Calculated properties

Within DFT (PBEsol), an AlHfNiPd(11$\bar{2}$0) slab (P$\bar{6}$m2) (8.3 Å film) is found to have a work function of 4.46 eV.

The (001) surface of LaIrGe (P213) (9.7 Å film) was studied in MS-PBEl, where its work function equals 3.32 eV.

a Ni$_{4}$P$_{2}$Yb(001) slab (P4$_{2}$/mnm) (7.1 Å film) was studied in r²SCAN+rVV10, where its work function equals 4.25 eV.

Within DFT (r2SCAN), a Heusler InNi$_{2}$Zr(110) slab (Fm$\bar{3}$m) (4.4 Å film) is found to have a work function of 4.00 eV.

Within DFT (PBEsol), a CoCrTi$_{2}$(110) slab (P4/mmm) (4.2 Å film) is found to have a work function of 4.08 eV.

Within DFT (r2SCAN), a FeGaNbNi(100) slab (I$\bar{4}$m2) (7.7 Å film) is found to have a work function of 4.33 eV.

Within WC, an AuBiSn$_{2}$(11$\bar{2}$0) slab (R3m) (4.3 Å film) is found to have a work function of 4.50 eV.

Within DFT (PBEsol), a (10-11) film of MgPd6Ga8 (about 12 Å thick (on the ordered crystal's own axes), with In for the outermost Ga) is found to have a work function of 4.36 eV.

Within HSEsol, a (110)-oriented film of Ag$_{2}$InY (about 10 Å thick, with Au for the outermost Ag) is found to have a work function of 3.76 eV.

A (100)-oriented film of Ag$_{8}$Au$_{3}$ (about 9 Å thick ({510} on the underlying cubic axes), with Pd for the outermost Ag) was studied in DFT (LDA), where its work function equals 4.79 eV.

Within HISS+SOC, a sheet of HfZrS2Te2 (P2/m) (2 layers) is found to have a work function of 5.15 eV.

an InIr$_{4}$Sc$_{5}$(110) slab (P4/mmm) (8.8 Å film) was studied in vdW-DF2, where its work function equals 4.22 eV.